| Crystal | System | Functional | Remark | Specific resistance [fΩ m²] | Mean electron reflection probability [%] | Landauer conductance per area [×10¹⁵ S/m²] |
|---|---|---|---|---|---|---|
| fcc Al(111)/N-terminated NaCl-type TiN(111) (7 atomic layers)/fcc Al(111) stack | stack read upward, imposed strain up to 3.7%, close-packed rows along a common direction, upper lead aligned with the lower | r²SCAN + Landauer transport | this method missed its lab check on sharp joins of pure metals; an idealized interface | 2.53 | 77.3 | 0.3053 |
| the MnP-type NiSi(010) / 15.8 O atoms per nm² / MnP-type NiSi(010) junction | listed from the bottom up, close-packed rows parallel | PBEsol + Landauer transport | the same calculation in r2SCAN missed its lab check on sharp joins of pure metals; an idealized interface; a lower structure may exist | 37.4 | 95.5 | 0.02556 |
| Σ51 (551)[1-10] symmetric tilt grain boundary in bcc W | - | PBEsol + Landauer transport | the same calculation in r2SCAN missed its lab check | 1.09 | 49.2 | 0.4532 |
| hcp Ru(0001) / about 10 Å of melt-quenched Ta / hcp Ru(0001) junction | best of 3 small samples by total energy, bottom/middle/top order, close-packed rows ∥ close-packed rows | PBEsol + Landauer transport | the same calculation in r2SCAN missed its lab check on sharp joins of pure metals; a learned potential made the glass | 2.06 | 77.6 | 0.3774 |